DFT results

According to PBEsol, SnCdCuAgSeS3 in P1 (+3% biaxial strain in the (010) plane) has a total energy per atom referenced to zero strain of 9.200 meV per atom and a mean in-plane stress (negative in compression) of 2.128 GPa.
At the BEEF-vdW level, FeRe3B4 in Pm shows a calculated band gap E_g of 0.0 eV.
According to HSE06+D3, LaHBrI in R3m (at 1.5 GPa) has a relative volume change of -6.986 %.
At the HSE06 level, Rh2Ti in Cmmm (-0.5% biaxial strain in the (001) plane) shows a lowest zone-center optical phonon frequency (negative if imaginary) of 91.36 1/cm.
According to PBEsol, Lu2Sc2S3O4 in Amm2 has an aggregate compressional wave velocity V_P of 5.482 km s⁻¹, a polycrystalline transverse sound velocity of 2.950 km s⁻¹ and a θ_D from elastic constants of 400.9 K.
According to WC, La2AuZnSi2 in P-6m2 has a density of electronic states g(E) within roughly 0.2 eV on either side of the Fermi level of 0.864 states/eV per atom.
According to HSE06, BeCd4Te5 in R3m has a formation energy per atom of -0.5 eV/atom.
At the r²SCAN level, AlZr6N in R-3 shows a formation energy per atom of -0.6 eV/atom.
According to r²SCAN, BeCdSeTe in P3m1 has a calculated density of 5.301 g/cm³, a mean nearest-neighbour distance of 2.437 Å, a lattice parameter a of 4.127 Å, a c-axis lattice parameter of 13.93 Å and an average distance from the Be site to its 4 nearest neighbors of 2.426 Å.
According to r²SCAN, TlPtTiLi in F-43m has a calculated density of 11.58 g/cm³, a mean nearest-neighbour distance of 2.766 Å, a lattice parameter a of 6.387 Å and an average distance from the Tl site to its 8 nearest neighbors of 2.766 Å.
At the r²SCAN level, Zr4RhCu in Cmmm (remark: without LO-TO splitting) shows a highest phonon wavenumber at q = 0 (without LO–TO splitting) of 228 1/cm.
According to SevenNet-l3i5 (machine-learned potential), B2CTe in I-42d (remark: doubtful: it relaxed to a cell whose proportions differ from the given one's by over 8%) has a K_0 of 211 GPa.
At the HSE06 level, W4SSe7 in P3m1 shows a calculated band gap E_g of 0.0 eV.
According to WC, SnLi2GeSe4 in Cm (remark: doubtful: it includes the strain energy of another functional's geometry) has a formation energy per atom of -0.7 eV/atom.
At the PBEsol level, Hf3CB2 in I4/mmm shows a resistivity ρ at 300 K of 8 μΩ-cm.
At the HSE06 level, GaHf2Si3 in R-3m (on the lattice of Hf2GaAl3) shows a calculated band gap E_g of 0.0 eV.
At the DD-r2SCANH level, barium acetylide in C2/m shows a calculated band gap E_g of 4.6 eV.
According to PBEsol, Y2HfN in Immm (on the lattice of Sc2HfN) has a lowest zone-center optical phonon frequency (negative if imaginary) of 131.3 1/cm.
According to PET-OMAD-S (machine-learned potential), Hg5S4Se in I-4 has a Hill-averaged shear modulus G_H of 14.15 GPa, a polycrystalline Young's modulus (Hill) of 39.13 GPa, a second-order elastic constant C11 of 70.73 GPa, a second-order elastic constant C12 of 45.12 GPa, a second-order elastic constant C13 of 50.93 GPa and a second-order elastic constant C33 of 65.42 GPa.
At the r²SCAN level, delafossite CoPdO2 in R-3m (at 7.5 GPa) shows a relative volume change of -3.092 %.
At the PBEsol level, germanium oxide in Pna2_1 shows a K_0 of 20 GPa. When GeO2 (rutile, P42/mnm) is measured, the bulk modulus is 265 GPa (single crystal, isothermal, K' assumed 4, diamond anvil cell XRD).
According to LDA, Pb4CdS5 in Immm has a θ_D from elastic constants of 236.2 K.
According to PBEsol, Ga4PAs2Sb in I-4 has a K_0 of 67 GPa.
According to r2SCAN+D3(BJ), TcCsRb2O4 in I-4 (remark: doubtful) has a hole effective mass m_h* harmonically averaged over directions of 5.073 m_e.